formula  space group  case  functional  remark  cleavage energy [J/m²]
BiSbTe3  R3m  ultrathin sheet, 2-layer  PBEsol+D3(BJ)  doubtful: it includes the strain energy of another functional's geometry  0.7
GaS (gallium(II) sulfide)  P63mc  ultrathin sheet, 2-layer  PBE+D3(BJ)  -  0.3